tetragonal AlNaS$_2$ [#115], face: (0 0 1) by r²SCAN+rVV10 → average surface energy of the equilibrium crystal shape 0.49 J m-2, equilibrium morphology flatness 1.11, degree of elongation of the equilibrium particle shape 1, sphericity Ψ of the equilibrium particle shape 0.90, formation energy of a 5 nm nanoparticle -1.250 eV per atom, proportion of the equilibrium crystal habit covered by {001} faces 30 %
hexagonal Hf$_3$Ti$_3$BBi$_2$ [#189] by r2SCAN → average surface energy of the equilibrium crystal shape 1.46 J m-2, percentage area of the main crystallographic form in the equilibrium habit 51 %, equilibrium morphology flatness 1, degree of elongation of the equilibrium particle shape 1.24, sphericity Ψ of the equilibrium particle shape 0.94, formation energy of a 5 nm nanoparticle -0.147 eV per atom
TaNi12In2Te2 [I4mm] by r2SCAN → average surface energy of the equilibrium crystal shape 0.73 J m-2, percentage area of the main crystallographic form in the equilibrium habit 71 %, equilibrium morphology flatness 4.92, degree of elongation of the equilibrium particle shape 1, sphericity Ψ of the equilibrium particle shape 0.63, formation energy of a 5 nm nanoparticle -0.052 eV per atom
hexagonal Ti$_{10}$Li$_5$B$_{24}$ [#191] by r2SCAN → average surface energy of the equilibrium crystal shape 0.59 J m-2, percentage area of the main crystallographic form in the equilibrium habit 86 %, equilibrium morphology flatness 12.49, degree of elongation of the equilibrium particle shape 1, sphericity Ψ of the equilibrium particle shape 0.40
cubic Ga$_3$Dy$_5$O$_{12}$ [#230] by r2SCAN → average surface energy of the equilibrium crystal shape 1.47 J m-2, equilibrium morphology flatness 1, degree of elongation of the equilibrium particle shape 1, formation energy of a 5 nm nanoparticle -3.086 eV per atom
rhombohedral Rh$_4$In$_3$Li$_2$NaF$_{24}$ [#148] by r2SCAN → average surface energy of the equilibrium crystal shape 0.61 J m-2, percentage area of the main crystallographic form in the equilibrium habit 49 %, equilibrium morphology flatness 1.86, degree of elongation of the equilibrium particle shape 1, sphericity Ψ of the equilibrium particle shape 0.82, formation energy of a 5 nm nanoparticle -2.323 eV per atom
tetragonal Fe$_3$GdBaB$_3$F [#129] by r2SCAN → average surface energy of the equilibrium crystal shape 1.23 J m-2, degree of elongation of the equilibrium particle shape 1
rhombohedral TaBa$_3$KO$_6$ [#167] by r2SCAN → average surface energy of the equilibrium crystal shape 0.76 J m-2, percentage area of the main crystallographic form in the equilibrium habit 46 %, equilibrium morphology flatness 1, degree of elongation of the equilibrium particle shape 1.13, sphericity Ψ of the equilibrium particle shape 0.93, formation energy of a 5 nm nanoparticle -2.833 eV per atom
rhombohedral Au$_{18}$Ba$_3$Rb$_2$ [#166] by r²SCAN+rVV10 → average surface energy of the equilibrium crystal shape 0.47 J m-2, percentage area of the main crystallographic form in the equilibrium habit 61 %, equilibrium morphology flatness 3.14, degree of elongation of the equilibrium particle shape 1, sphericity Ψ of the equilibrium particle shape 0.74, formation energy of a 5 nm nanoparticle -0.277 eV per atom
monoclinic Lu$_4$CaNaRbO$_8$ [#13] by r2SCAN → average surface energy of the equilibrium crystal shape 0.58 J m-2, percentage area of the main crystallographic form in the equilibrium habit 55 %, equilibrium morphology flatness 2.95, degree of elongation of the equilibrium particle shape 1.02, sphericity Ψ of the equilibrium particle shape 0.71, formation energy of a 5 nm nanoparticle -3.195 eV per atom
trigonal Zr$_2$LaN$_3$ [#164] by r2SCAN → average surface energy of the equilibrium crystal shape 1.33 J m-2, percentage area of the main crystallographic form in the equilibrium habit 84 %, equilibrium morphology flatness 1.02, degree of elongation of the equilibrium particle shape 1, sphericity Ψ of the equilibrium particle shape 0.84, formation energy of a 5 nm nanoparticle -1.666 eV per atom
hexagonal Ga$_4$Ti$_5$ [#193], face: (0 0 1) by r2SCAN → average surface energy of the equilibrium crystal shape 1.80 J m-2, percentage area of the main crystallographic form in the equilibrium habit 30 %, equilibrium morphology flatness 1.09, degree of elongation of the equilibrium particle shape 1, sphericity Ψ of the equilibrium particle shape 0.97, formation energy of a 5 nm nanoparticle -0.278 eV per atom
CsMgP [P4/nmm] by r²SCAN+rVV10 → average surface energy of the equilibrium crystal shape 0.35 J m-2, percentage area of the main crystallographic form in the equilibrium habit 60 %, equilibrium morphology flatness 3.5, degree of elongation of the equilibrium particle shape 1, sphericity Ψ of the equilibrium particle shape 0.73, formation energy of a 5 nm nanoparticle -0.712 eV per atom
rhombohedral TlSi$_9$ [#166] by r²SCAN+rVV10 (remark: with most of the surface rearranged) → average surface energy of the equilibrium crystal shape 0.69 J m-2, percentage area of the main crystallographic form in the equilibrium habit 68 %, equilibrium morphology flatness 4.04, degree of elongation of the equilibrium particle shape 1, formation energy of a 5 nm nanoparticle 0.218 eV per atom
orthorhombic InAu$_6$Cu$_{18}$Te [#38] by r2SCAN → average surface energy of the equilibrium crystal shape 0.55 J m-2, percentage area of the main crystallographic form in the equilibrium habit 70 %, equilibrium morphology flatness 4.58, degree of elongation of the equilibrium particle shape 1, sphericity Ψ of the equilibrium particle shape 0.64, formation energy of a 5 nm nanoparticle 0.064 eV per atom
RuSi [Pnma] by r²SCAN+rVV10 → average surface energy of the equilibrium crystal shape 2.53 J m-2, percentage area of the main crystallographic form in the equilibrium habit 27 %, equilibrium morphology flatness 1.04, degree of elongation of the equilibrium particle shape 1.07, sphericity Ψ of the equilibrium particle shape 0.95, formation energy of a 5 nm nanoparticle -0.313 eV per atom
hexagonal Ta$_6$CsSi$_6$N$_{15}$ [#189] by r2SCAN → average surface energy of the equilibrium crystal shape 0.74 J m-2, percentage area of the main crystallographic form in the equilibrium habit 76 %, equilibrium morphology flatness 5.89, degree of elongation of the equilibrium particle shape 1, sphericity Ψ of the equilibrium particle shape 0.57, formation energy of a 5 nm nanoparticle -1.138 eV per atom
trigonal Ti$_{20}$KO$_8$N$_{16}$ [#164] by r2SCAN → average surface energy of the equilibrium crystal shape 0.53 J m-2, percentage area of the main crystallographic form in the equilibrium habit 69 %, equilibrium morphology flatness 5.02, degree of elongation of the equilibrium particle shape 1, sphericity Ψ of the equilibrium particle shape 0.60, formation energy of a 5 nm nanoparticle -2.200 eV per atom
Zr3O [P321] by r2SCAN → average surface energy of the equilibrium crystal shape 1.37 J m-2, percentage area of the main crystallographic form in the equilibrium habit 45 %, equilibrium morphology flatness 2, degree of elongation of the equilibrium particle shape 1, sphericity Ψ of the equilibrium particle shape 0.85, formation energy of a 5 nm nanoparticle -1.226 eV per atom
rhombohedral Sn$_2$NaSb$_2$ [#166] by r²SCAN+rVV10 (remark: with most of the surface rearranged) → average surface energy of the equilibrium crystal shape 0.48 J m-2, percentage area of the main crystallographic form in the equilibrium habit 52 %, equilibrium morphology flatness 1, degree of elongation of the equilibrium particle shape 1.12, sphericity Ψ of the equilibrium particle shape 0.94, formation energy of a 5 nm nanoparticle -0.088 eV per atom
tetragonal ZnNa$_2$SiSe$_4$ [#121] by r²SCAN+rVV10 → average surface energy of the equilibrium crystal shape 0.41 J m-2, percentage area of the main crystallographic form in the equilibrium habit 40 %, equilibrium morphology flatness 1, degree of elongation of the equilibrium particle shape 2.09, sphericity Ψ of the equilibrium particle shape 0.89, formation energy of a 5 nm nanoparticle -0.860 eV per atom
hexagonal GaBa$_3$N$_3$ [#176] by r2SCAN (remark: with most of the surface rearranged) → average surface energy of the equilibrium crystal shape 0.51 J m-2, percentage area of the main crystallographic form in the equilibrium habit 55 %, equilibrium morphology flatness 1.39, degree of elongation of the equilibrium particle shape 1, sphericity Ψ of the equilibrium particle shape 0.93, formation energy of a 5 nm nanoparticle -0.599 eV per atom
NaC7Bi3 [P6/m] by r²SCAN+rVV10 → average surface energy of the equilibrium crystal shape 0.51 J m-2, percentage area of the main crystallographic form in the equilibrium habit 73 %, equilibrium morphology flatness 6.27, degree of elongation of the equilibrium particle shape 1, sphericity Ψ of the equilibrium particle shape 0.57, formation energy of a 5 nm nanoparticle 0.099 eV per atom
PrRuSi [P4/nmm], face: (0 0 1) by r2SCAN → average surface energy of the equilibrium crystal shape 0.99 J m-2, percentage area of the main crystallographic form in the equilibrium habit 53 %, equilibrium morphology flatness 2.78, degree of elongation of the equilibrium particle shape 1, sphericity Ψ of the equilibrium particle shape 0.79, formation energy of a 5 nm nanoparticle -0.618 eV per atom
Ta8C7 [Fm-3m] by r2SCAN → average surface energy of the equilibrium crystal shape 1.80 J m-2, equilibrium morphology flatness 1, degree of elongation of the equilibrium particle shape 1, formation energy of a 5 nm nanoparticle -0.475 eV per atom
FeOF [Cmmm] by r²SCAN+U → average surface energy of the equilibrium crystal shape 0.65 J m-2, percentage area of the main crystallographic form in the equilibrium habit 50 %, equilibrium morphology flatness 2.02, degree of elongation of the equilibrium particle shape 1.38, sphericity Ψ of the equilibrium particle shape 0.80, formation energy of a 5 nm nanoparticle -1.982 eV per atom
monoclinic SbTe$_2$ [#12] by r²SCAN+D4 → average surface energy of the equilibrium crystal shape 0.25 J m-2, percentage area of the main crystallographic form in the equilibrium habit 29 %, equilibrium morphology flatness 1.09, degree of elongation of the equilibrium particle shape 1.09, sphericity Ψ of the equilibrium particle shape 0.92, formation energy of a 5 nm nanoparticle 0.002 eV per atom
BaO [P63/mmc] by PBEsol → average surface energy of the equilibrium crystal shape 0.56 J m-2, percentage area of the main crystallographic form in the equilibrium habit 51 %, equilibrium morphology flatness 1, degree of elongation of the equilibrium particle shape 1.13, sphericity Ψ of the equilibrium particle shape 0.94, formation energy of a 5 nm nanoparticle -2.502 eV per atom
tetragonal HfY$_{10}$N$_{12}$ [#107] by r2SCAN → average surface energy of the equilibrium crystal shape 0.61 J m-2, percentage area of the main crystallographic form in the equilibrium habit 62 %, equilibrium morphology flatness 3.27, sphericity Ψ of the equilibrium particle shape 0.68, formation energy of a 5 nm nanoparticle -1.751 eV per atom
orthorhombic Ti$_4$Si$_2$Te [#64] by r2SCAN → average surface energy of the equilibrium crystal shape 0.69 J m-2, percentage area of the main crystallographic form in the equilibrium habit 74 %, equilibrium morphology flatness 4.98, degree of elongation of the equilibrium particle shape 1, sphericity Ψ of the equilibrium particle shape 0.61, formation energy of a 5 nm nanoparticle -0.652 eV per atom
monoclinic Sc$_3$CsS$_5$ [#11] by r²SCAN+rVV10 → average surface energy of the equilibrium crystal shape 0.57 J m-2, percentage area of the main crystallographic form in the equilibrium habit 32 %, equilibrium morphology flatness 1.12, degree of elongation of the equilibrium particle shape 1.08, sphericity Ψ of the equilibrium particle shape 0.88, formation energy of a 5 nm nanoparticle -2.061 eV per atom
cubic TaLi$_3$Te$_4$ [#215] by r²SCAN+rVV10 (remark: with most of the surface rearranged) → average surface energy of the equilibrium crystal shape 0.28 J m-2, percentage area of the main crystallographic form in the equilibrium habit 53 %, equilibrium morphology flatness 1, degree of elongation of the equilibrium particle shape 1, sphericity Ψ of the equilibrium particle shape 0.93, formation energy of a 5 nm nanoparticle -0.659 eV per atom